First-principles data

When lithium-site calcium in ferroelectric NbLiO3 is calculated with DFT-HSE06 (remark: this charge state isn't settled), the distance from the Ca atom to its nearest neighbour, O (charge +1) is 2.19 Å, the displacement of the Ca atom from the lattice site (charge +1) is 0.28 Å, the distance from the Ca atom to its nearest neighbour, O (charge 0) is 2.19 Å and the displacement of the Ca atom from the lattice site (charge 0) is 0.31 Å. When Ca on Al's site in MgAl2O4 spinel in Fd-3m is calculated with DFT-HSE06, the distance from the Ca atom to its nearest neighbour, O (charge +1) is 2.15 Å, the displacement of the Ca atom from the lattice site (charge +1) is 0.03 Å, the distance from the Ca atom to its nearest neighbour, O (charge 0) is 2.15 Å, the displacement of the Ca atom from the lattice site (charge 0) is 0.02 Å, the distance from the Ca atom to its nearest neighbour, O (charge -1) is 2.19 Å and the displacement of the Ca atom from the lattice site (charge -1) is 0.00 Å.